DFT results

cubic TiRu₄Pt [F4̄3m] | GGA-PBEsol (remark: without LO-TO splitting) | maximum zone-center phonon frequency (no LO-TO splitting) 351 1/cm